First-principles data

- substrate-free HfO₂ film 6 cation layers thick, cut parallel to the (100) plane of the antipolar Pbca crystal, reference cell for hkl: 10.0 × 5.2 × 5.0 Å, O → NH substitutions per face: 2 per 26 Å²: HSE06 on r2SCAN+rVV10 geometries (remark: not checked against measurements; sensitive to the arrangement of H; the k-mesh can miss a band edge) mean IE of the two faces 6.18 eV, E_ea averaged over the two sides 1.58 eV, theoretical electronic band gap (counting any surface states) 4.60 eV
- bare NiAl(110) surface, Si atom (bonded to 2 Cl, and to 2 Ni of the surface) of intact adsorbed SiH2Cl2, at a coverage of 1.08/nm²: r2SCAN+rVV10 (remark: partly dissociated, with a bond stretched by over 18%) Si–Cl bond length 2.08 Å, silicon–nickel bond distance to the surface 2.25 Å, height above the topmost non-hydrogen atom of the adsorbate-free surface 1.8 Å